Within r²SCAN, TaIrAu [#44] is found to have an energy of formation of -0.4 eV/atom.

Within r²SCAN, BaMg3In9 [C2/m] is found to have an energy of formation of -0.2 eV/atom.